[DD-PBE0] O vacancy in amorphous Ga–Zn–O with a cation ratio Ga:Zn of 1:5, structure 4, 150 atoms per cell (remark: a learned potential made the glass; not checked against measurements): EC − ε(+2/0) with each charge state at its lowest-energy site = 0.57 eV
[r2SCAN+rVV10] MFM capacitor at 0 V (ferroelectric: Pca21 Hf₀.₅Zr₀.₅O₂ (001), both electrodes: Si-terminated CoSi₂ (001)), 8 cation planes thick, ordered alloy, fluorite-type CoSi2 strained to fit the film, abrupt single-domain model, polarization counted from cubic fluorite, with 1 O removed for each outermost cation at its top interface, polarized away from the top interface, planes counted from the interface that the polarization points away from (remark: not checked against measurements; the electrode is strained by up to 5.1%): g(EF) for cation layer 1 = 0.091 per eV per cation, g(EF) for cation layer 2 = 0.0095 per eV per cation, g(EF) for cation layer 3 = 0.00044 per eV per cation, g(EF) for cation layer 4 = 2.5e-05 per eV per cation, g(EF) for cation layer 5 = 3.1e-05 per eV per cation, g(EF) for cation layer 6 = 0.00035 per eV per cation
[HSE] IrSrP in No. 198, r2SCAN lattice parameters and atomic positions: ballistic-limit conductance per cross-sectional area, current crossing the (001) plane = 0.184 ×10¹⁵ S/m², ballistic-limit conductance per cross-sectional area, current crossing the (110) plane = 0.194 ×10¹⁵ S/m², ballistic-limit conductance per cross-sectional area, current crossing the (111) plane = 0.207 ×10¹⁵ S/m²
[HSE06-D3(BJ)//r2SCAN+rVV10 with a CCSD(T) cluster correction] (100)-oriented Si₀.₅Ge₀.₅ with a 2×1 surface whose dimer atoms each carry one H, etch step (*Si)Si(OH)3 + H2O(g) → *SiH + Si(OH)4(g) (H2O breaking the last Si-Si back bond; once the site has reacted with 2 H2O), reactant geometry at the Si center: r(Si-O) = 1.63, 1.64, 1.65 Å, r(Si-Si) = 2.36 Å, the 2.36 Å bond dissociates, in-plane cell area 1.22 nm² (remark: not checked against measurements; one random arrangement of the alloy): reactant adsorption energy (negative if bound) = -0.41 eV
[PBEsol ΔSCF on r2SCAN+rVV10 geometries] bare W(110), C atom (in CO; bonded to O, and to 3 W of the surface) of reacted W(CO)6 (split into C5O5W (on W) and CO (on W)), coverage 0.88 per nm² (remark: its lab check passed, but had no case like this; other products may be lower): C 1s binding energy (referenced to the Fermi level, calibrated to one measured line) = 284.99 eV
[ωB97X-D3(BJ)] IrCl₃ + AlH₃ → IrHCl₂ + AlH₂Cl (gas-phase ligand exchange): molar reaction entropy ΔrS at T = 298 K and p = 1 bar = 12.8 J/(mol K), ΣZPE(products) − ΣZPE(reactants) = 4.4 kJ/mol
[r²SCAN] amorphous In2O3, 12 non-hydroxyl O atoms (those within 4 Å of the defect) at interstitial H (charge +1; as a hydroxyl; nearest metals In at 2.5 Å, In at 2.5 Å, In at 2.6 Å, In at 2.7 Å and In at 2.8 Å) (remark: not checked against measurements; a learned potential made the glass; without the cell's charged background, about 0.2 eV higher per unit of positive charge): mean O 1s binding energy shift in the initial-state approximation, relative to the same atoms without the defect = 0.11 eV
[HSE06 (partly with r2SCAN force constants) + T-matrix and Boltzmann transport] zinc-blende SiC, chromium substitutional on silicon, defect conc. 1E20/cm³, zero charge, 2 unpaired e⁻ (remark: the same calculation in r2SCAN missed its lab check; leaves out scattering by the defect's spin or reorientation; from a small supercell, whose images affect the defect strongly): average phonon-defect scattering rate at 2 THz due to the mass difference only = 0.051 ns⁻¹, average phonon-defect scattering rate at 3 THz due to the mass difference only = 0.30 ns⁻¹, average phonon-defect scattering rate at 4 THz due to the mass difference only = 1.2 ns⁻¹, average phonon-defect scattering rate at 6 THz due to the mass difference only = 14 ns⁻¹, average phonon-defect scattering rate at 8 THz due to the mass difference only = 77 ns⁻¹, average phonon-defect scattering rate at 12 THz due to the mass difference only = 37 ns⁻¹
[B2GP-PLYP-D3(BJ)//ωB97X-D3(BJ)] gas-phase dissociative ionization e⁻ + FeCpH(CO) → FeCpH⁺ (rearranged) + CO + 2 e⁻ (remark: not checked against measurements): thermochemical threshold Eth(0 K) = 8.62 eV
[GGA-PBEsol] NiSi in No. 62, randomly distributed C_Si substitutional defects, defect-to-lattice-site ratio 3.1:100, corresponding to 6% of the silicon positions: electronic density of states at the Fermi energy, N(EF) = 0.28 states/(eV atom)
[LAK + Landauer transport] bcc Mo(110) / FeB-type TiSi(010) junction, bottom-to-top order, 14:3 surface-cell match, maximum strain 1.6%, 1° twist between close-packed rows of successive crystals (remark: the same calculation in r2SCAN missed its lab check on sharp joins of pure metals; an idealized interface; a lower structure may exist): resistance-area product = 5.29 fΩ m², mean probability of electron backscattering into the lower Mo for incidence from that side = 88.6 %, average electron reflection probability on incidence from the upper TiSi = 47.2 %, specific Landauer conductance (per unit area) = 0.1284 ×10¹⁵ S/m²
[r2SCAN+rVV10] initially unpassivated copper (110) surface with fluorine adsorbed to an areal density of 2.8 atoms/nm², reaction HF(g) → F(surface) + 1/2 H2(g), lateral cell area of 0.72 nm² (remark: this method missed its lab check): average reaction energy from zero to this coverage = -0.65 eV
[r2SCAN+rVV10 with PBEsol's Born charges and ε∞] rutile-phase TiO₂ containing 4 In and 4 Ta in place of Ti atoms per 8 formula units, lowest arrangement found, stress-free, space group P-421m, the ideal rutile cell's axes a ≤ b, single domain at 0 K and fixed strain (remark: this method missed its lab check; undoped rutile TiO2 comes out much too soft): mean static dielectric constant ε0 = 28.1, static dielectric constant ε0 in the a direction = 31.9, εb(0) = 31.9, static dielectric constant along c = 20.5
[ωB97M-V//r2SCAN+rVV10] fluorinated ZnO(101̄0) in the wurtzite structure, 11.9×10¹⁴ F/cm², reaction Zn(tfac)* + F* → Zn vacancy + ZnF(tfac)(g) (tfac = trifluoroacetylacetonate) at a top Zn atom (originally bonded to 4 F and 1 O), lateral cell area of 1.34 nm² (remark: not checked against measurements; the surface is metastable, as it has a lower form): ΔE_des of the etch product = 2.67 eV
[harmonic transition-state theory on r2SCAN+rVV10//rev-vdW-DF2] the reaction CH3C(CH2)C(CH3)CHO* → CH3C(CH)C(CH3)CHO* + H* on Ru(10-15) (remark: the same calculation in rev-vdW-DF2 missed its lab check on barriers): log10 of the forward rate constant in s⁻¹ at 200 °C = 4.9, log10 of the forward rate constant in s⁻¹ at 300 °C = 6.4, log10 of the forward rate constant in s⁻¹ at 400 °C = 7.4, base-10 logarithm of the per-site reverse rate constant in s⁻¹ at 300 °C and unit coverages = 6.9
[HSE06 ΔSCF on r2SCAN+rVV10 geometries] bare amorphous InGaZnO4, surface O atom (bonded to Ga and 2 In; 2.9 Å below the adsorbate-free surface's top heavy atom) beside reacted InEt3 (split into C4H10In (on O) and C2H5 (on In)), coverage 0.86 per nm² (remark: its lab check passed, but had no case like this; one small patch, and a learned potential made the glass; other products may be lower): oxygen 1s ionisation energy referred to the adsorbate-free surface's vacuum level after calibration against a single measured line = 535.98 eV, ΔBE(O 1s) vs. the substrate peak = -0.07 eV
[transition-state theory on r2SCAN+rVV10] a-SiO₂ with a Si-CH₃ coverage of 4.1 nm⁻², reaction Mo(CO)6 → MoC6O6(CH3)* (in which the surface's Si-C bond parts, with what it took from the surface in brackets), surface cell area 1.45 nm², p = 10 Pa (remark: this method missed its lab check on sticking probabilities; may include the release of crowding strain; one patch of a glass that a learned potential made; the slab may have a lower form; with estimated vibrations): log10 of the prefactor of the reaction from the adsorbed state in s⁻¹ at 250 °C = 13.7, log10 of the rate constant from the adsorbed state in s⁻¹ at 250 °C = -20.1
[HSE] an O vacancy in a stack of amorphous HfO2 between W(110) electrodes with 6.2 more O per nm², 5.7 Å from the electrode's outer plane at interface 1, in the amorphous HfO2, at a site bonded to 4 Hf, 8.8×10¹³ per cm² (remark: one site in one model; includes another atom's leaving its site; the charge is unsure): defect charge state q at the Fermi level of the electrode = 2 e
[PBE0-D3(BJ)//ωB97X-D3(BJ)] gas-phase dissociative ionization e⁻ + GaMe(OSiH3) → Ga(OSiH3) + CH3⁺ + 2 e⁻ (remark: not checked against measurements): thermochemical threshold Eth(0 K) = 10.82 eV
[r2SCAN+rVV10] wurtzite Al₀.₆₇Sc₀.₃₃N containing 16.7 at.% indium relative to total cations, zero pressure, one Al₂₄Sc₁₆In₈N₄₈ SQS: average Bader charge of Al = 2.49 e, average Bader charge of Sc = 1.89 e, average Bader charge of In = 1.53 e, average Bader charge of N = -2.13 e
[r2SCAN+rVV10//rev-vdW-DF2] Cu(acac)2 adsorbed on Al-terminated θ-CuAl2(001), acac: acetylacetonate (remark: the same calculation in rev-vdW-DF2 missed its lab check; a bond is so stretched that an adsorbate may be little more than its pieces): E_ads (negative if bound) = -4.50 eV, ΔE_form (ref. Cu(s), CH₄(g), H₂O(g), H₂(g)) = 8.58 eV
[DD-PBE0] Cl interstitial in amorphous Ga-Zn-O (Ga:Zn = 5:1), site optimized at q = -1 to chloride, Cl bound to Ga, Zn and Zn neighbors at 2.30, 2.33 and 2.81 Å respectively, εF at the CBM, Cl chemical potential from ½Cl₂ (remark: a learned potential made the glass; not checked against measurements; one site in one model; includes a lasting rearrangement of the glass): formation energy in charge state -1 = -1.49 eV
[HSE06 ΔSCF on r2SCAN+rVV10 geometries] monoclinic HfO₂(1̄11) hydroxylated to 2.3 bridged and 2.3 terminal OH groups/nm², surface Hf atom (bonded to 6 O, and to N of the adsorbate; 1.8 Å below the adsorbate-free surface's top heavy atom) beside intact adsorbed 1,2,4-triazole, coverage 0.76 × 10¹⁴ cm⁻² (remark: its lab check passed, but had no case like this; its calibration, in a metal, may not carry over; less sure for a transition metal in a compound): hafnium 4f7/2 ionisation energy referred to the adsorbate-free surface's vacuum level after calibration against a single measured line = 21.43 eV
[r²SCAN] ScAl₃ in No. 221, oxygen trapped by the scandium vacancy, nearest neighbors of O: 3 Al: O LVM energy (lowest of 3 modes, fixed host) = 32 meV, intermediate ħω of the three localized O modes in a rigid host lattice = 72 meV, energy of the highest of the three local vibrational modes of O in a frozen host lattice = 72 meV